{"compound": "Hf₂Si₃Ti₂V", "space_group": "Pm, #6", "system": "+1.5% (010) biaxial strain, out-of-plane dimension fixed", "method": "GGA-PBE", "density of states N(E) averaged over approximately EF ± 0.2 eV [states/eV per atom]": 0.685, "DOS spin polarization near EF [%]": 3.23, "maximum local spin moment [μ_B]": 0.501, "strain energy per atom [meV atom⁻¹]": 6.877, "average in-plane normal stress (+ tensile, − compressive) [GPa]": 4.280}
{"compound": "FePb₂", "space_group": "P4₂/mnm, #136", "method": "r²SCAN", "density of states N(E) averaged over approximately EF ± 0.2 eV [states/eV per atom]": 0.743, "DOS spin polarization near EF [%]": -30.85, "maximum local spin moment [μ_B]": 2.315}
{"compound": "PtSn2", "space_group": "I4/mmm", "method": "GGA-PBE", "density of states N(E) averaged over approximately EF ± 0.2 eV [states/eV per atom]": 0.531, "mean Fermi velocity ⟨vF⟩ [10⁵ m/s]": 8.483}
{"compound": "Cr3Si-type trimolybdenum silicide", "method": "GGA-PBEsol", "remark": "doubtful", "density of states N(E) averaged over approximately EF ± 0.2 eV [states/eV per atom]": 0.511}
{"compound": "AgAsO₄Pt₂", "space_group": "Immm, #71", "method": "GGA-PBE", "density of states N(E) averaged over approximately EF ± 0.2 eV [states/eV per atom]": 0.804}
{"compound": "LaSbSeZn", "space_group": "P4/nmm, #129", "method": "LDA (VWN)", "remark": "doubtful", "density of states N(E) averaged over approximately EF ± 0.2 eV [states/eV per atom]": 0.191}
{"compound": "PdPtTe₄", "space_group": "P2/m, #10", "method": "rev-vdW-DF2", "density of states N(E) averaged over approximately EF ± 0.2 eV [states/eV per atom]": 0.462}
{"compound": "NSiTi₂", "space_group": "R3̄m, #166", "system": "biaxially strained by +1.5% in the (112̄0) plane", "method": "TPSS", "density of states N(E) averaged over approximately EF ± 0.2 eV [states/eV per atom]": 0.651, "mean Fermi velocity ⟨vF⟩ [10⁵ m/s]": 4.013}
{"compound": "NiV₂", "space_group": "Fm3̄m, #225", "system": "12 GPa", "method": "GGA-PBE", "density of states N(E) averaged over approximately EF ± 0.2 eV [states/eV per atom]": 1.754, "mean Fermi velocity ⟨vF⟩ [10⁵ m/s]": 2.523}
{"compound": "AlAuClSb", "space_group": "R3m, #160", "system": "1.5 GPa", "method": "GGA-PBE", "density of states N(E) averaged over approximately EF ± 0.2 eV [states/eV per atom]": 0.354, "mean Fermi velocity ⟨vF⟩ [10⁵ m/s]": 6.801}
{"compound": "Sr2SnNbO6", "space_group": "P4/mmm", "method": "GGA-PBEsol", "density of states N(E) averaged over approximately EF ± 0.2 eV [states/eV per atom]": 0.323}
{"compound": "PtRh", "space_group": "P4/mmm, #123", "system": "biaxially strained by -1.6% in the (110) plane", "method": "PBEsol+SOC", "density of states N(E) averaged over approximately EF ± 0.2 eV [states/eV per atom]": 1.523}
{"compound": "B₂MnV", "space_group": "Amm2, #38", "method": "optB88-vdW", "density of states N(E) averaged over approximately EF ± 0.2 eV [states/eV per atom]": 0.700, "mean Fermi velocity ⟨vF⟩ [10⁵ m/s]": 2.645, "DOS spin polarization near EF [%]": 33.02, "maximum local spin moment [μ_B]": 1.334}
{"compound": "CrS₂Se₂V", "space_group": "P3m1, #156", "method": "rev-vdW-DF2", "density of states N(E) averaged over approximately EF ± 0.2 eV [states/eV per atom]": 0.372, "DOS spin polarization near EF [%]": -21.49, "maximum local spin moment [μ_B]": 0.642}
{"compound": "Ge₆SiSn", "space_group": "R3m, #160", "system": "biaxially strained by -1% in the (112̄0) plane", "method": "GFN1-xTB (tight binding)", "density of states N(E) averaged over approximately EF ± 0.2 eV [states/eV per atom]": 0.055, "strain energy per atom [meV atom⁻¹]": 1.788, "average in-plane normal stress (+ tensile, − compressive) [GPa]": -1.073}
{"compound": "Al₃NPSb", "space_group": "P3m1, #156", "method": "DFT-LDA", "density of states N(E) averaged over approximately EF ± 0.2 eV [states/eV per atom]": 0.237}
{"compound": "CoGeNi₃Si₃", "space_group": "Pm, #6", "system": "biaxially strained by +2.4% in the (001) plane", "method": "DFT-LDA", "density of states N(E) averaged over approximately EF ± 0.2 eV [states/eV per atom]": 0.283, "strain energy per atom [meV atom⁻¹]": 12.63, "average in-plane normal stress (+ tensile, − compressive) [GPa]": 6.934}
{"compound": "TaW", "space_group": "Cmme", "method": "optB88-vdW", "density of states N(E) averaged over approximately EF ± 0.2 eV [states/eV per atom]": 0.695, "mean Fermi velocity ⟨vF⟩ [10⁵ m/s]": 5.803}
{"compound": "GeMoSi₅W₂", "space_group": "Cm, #8", "method": "GGA-PBEsol", "density of states N(E) averaged over approximately EF ± 0.2 eV [states/eV per atom]": 0.099}
{"compound": "MoN₄Nb₂Ti", "space_group": "P3m1, #156", "method": "GGA-PBE", "density of states N(E) averaged over approximately EF ± 0.2 eV [states/eV per atom]": 0.393}
{"compound": "Hf2WMoN4", "space_group": "P4mm", "method": "r²SCAN", "density of states N(E) averaged over approximately EF ± 0.2 eV [states/eV per atom]": 0.536}
{"compound": "Ga₂LiNi", "space_group": "Fm3̄m, #225", "method": "r²SCAN", "density of states N(E) averaged over approximately EF ± 0.2 eV [states/eV per atom]": 0.228, "mean Fermi velocity ⟨vF⟩ [10⁵ m/s]": 10.39}
{"compound": "Hf₄N₅Zr", "space_group": "I4/m, #87", "system": "biaxially strained by +0.8% in the (001) plane", "method": "GGA-PBEsol", "density of states N(E) averaged over approximately EF ± 0.2 eV [states/eV per atom]": 0.309, "strain energy per atom [meV atom⁻¹]": 3.030, "average in-plane normal stress (+ tensile, − compressive) [GPa]": 5.373}
{"compound": "Al₃CuTi₂", "space_group": "Cm, #8", "system": "+1.5% (010) biaxial strain, out-of-plane dimension fixed", "method": "GGA-PBE", "density of states N(E) averaged over approximately EF ± 0.2 eV [states/eV per atom]": 0.772}